First-principles data

the reaction TaF* → Ta* + F* on Al-terminated Al3Ta(110) was studied in rev-vdW-DF2, where its stretched Ta-F bond length in the TS geometry (bond breaking) equals 3.05 Å, its ν_imag of the transition state (magnitude, slab frozen) equals 148 cm^-1, its net Bader charge on the adsorbate in the activated complex equals -1.37 e and its change in forward activation energy on including zero-point energy equals -0.02 eV.
a single Pt adatom on free-standing monolayer h-BN with one B monovacancy under 2% biaxial tensile strain was studied in r2SCAN+rVV10 (remark: not checked against measurements; leaving the opening costs more), where its cross-layer diffusion barrier starting at the landing site equals 1.06 eV.